Computed values

[DFT (LDA)] FeCo3Pd2 (space group P3m1): magnetic moment = 1.4 μ_B/atom
[HISS] (100)-oriented orthorhombic Rb2VCl3F surface (space group #71), 4.2 Å thick film (remark: not the ground state): magnetic moment = 0.4 μ_B/atom